Simulation summary

tetragonal Rb2PI5 in I4mm, #107; HISS; theoretical smallest direct gap: 2.942 eV; hole mass (harmonic mean over directions): 1.549 m_e; shear modulus (Hill average): 4.91 GPa; Young's modulus (Hill average): 12.50 GPa; elastic constant C11: 15.05 GPa; elastic constant C12: 5.26 GPa
monoclinic Al2SSe2 in Cc, #9, -2% (010) biaxial strain; LDA; theoretical smallest direct gap: 2.579 eV
monoclinic CsRb3I8 in Cm, #8; optPBE-vdW; theoretical smallest direct gap: 1.347 eV
rhombohedral KClF2 in R-3m, #166; HSE; theoretical smallest direct gap: 5.276 eV